Calculated properties

Within TASK on r²SCAN+rVV10 geometries, a shorted parallel-plate capacitor made of (0001)-oriented WZ Al0.67Sc0.33N and (111)-oriented, titanium-terminated TiN electrodes (8 cation planes thick, ordered alloy with zigzag chains of the rarer cation, rock-salt TiN strained to fit the film, abrupt single-domain model, with 1/3 N removed and 1/3 O added for each outermost cation at its top interface) (remark: not checked against measurements; the electrode is strained by up to 5.6%) is found to have an up-minus-down polarization difference in n-type SBH, averaged over both electrodes of -0.45 eV.

Within LDA on r²SCAN+rVV10 geometries, a ferroelectric Pca2_1 Hf0.5Zr0.5O2(001) film sandwiched between Mo(110) electrodes under short-circuit conditions (8-cation-plane ordered-alloy film, bcc Mo electrodes strained to the film's in-plane lattice, abrupt monodomain model, P referenced to cubic fluorite, top electrode's interfacial plane replaced by Pt) (remark: not checked against measurements; an electrode reconstructed) is found to have an up-minus-down polarization difference in n-type SBH, averaged over both electrodes of 0.62 eV and an energy of the up-polarized state relative to the down-polarized state of -1.29 J m⁻².